In2SeS, sheet by HSE06@PBE (remark: doubtful) => electron affinity 4.5 eV
ordered ScInSe<sub>0.5</sub>Te<sub>2.5</sub>, freestanding sheet by GGA-PBE (remark: doubtful) => electron affinity 5.2 eV
GeS, sheet, on the lattice of GeSe by LDA => electron affinity 3.7 eV
PtS<sub>2</sub>, freestanding sheet by LDA => electron affinity 4.8 eV
ordered BiGaSe<sub>0.5</sub>TeS<sub>1.5</sub>, freestanding sheet by PBE+D4 (remark: doubtful) => electron affinity 4.8 eV
GeSSe, freestanding sheet, strained +2% along both in-plane axes by GGA-PBE (remark: doubtful) => electron affinity 6.0 eV
AsSbSeTe<sub>2</sub>, freestanding sheet by GGA-PBEsol (remark: doubtful) => electron affinity 4.2 eV
NaLuAsCl, freestanding sheet by GGA-PBEsol (remark: doubtful) => electron affinity 4.1 eV
ordered In<sub>0.5</sub>Ga<sub>0.5</sub>S<sub>0.5</sub>Se<sub>0.5</sub>, freestanding sheet, strained +0.75% along both in-plane axes by GGA-PBE (remark: doubtful) => electron affinity 4.8 eV
MoSeTe, freestanding sheet by LDA (remark: doubtful) => electron affinity 4.9 eV
GeBiSbSe<sub>4</sub>, freestanding sheet by LDA (remark: doubtful) => electron affinity 5.9 eV
ordered W<sub>0.5</sub>Mo<sub>0.5</sub>Se<sub>2</sub>, freestanding sheet, strained -2% along both in-plane axes by HSE => electron affinity 3.5 eV
MnCdCl<sub>4</sub>, freestanding sheet by GGA-PBEsol => electron affinity 4.4 eV
Mo2SeTe3, sheet by RPBE (remark: doubtful) => electron affinity 3.5 eV
Bi<sub>3</sub>Tl<sub>2</sub>Pt<sub>4</sub>Br<sub>3</sub>, freestanding sheet, using the Pt<sub>4</sub>Tl<sub>2</sub>Bi<sub>3</sub>I<sub>3</sub> cell parameters by GGA-PBE (remark: doubtful) => electron affinity 3.8 eV
ordered WTe<sub>1.5</sub>S<sub>0.5</sub>, freestanding sheet by rVV10 (remark: doubtful) => electron affinity 3.9 eV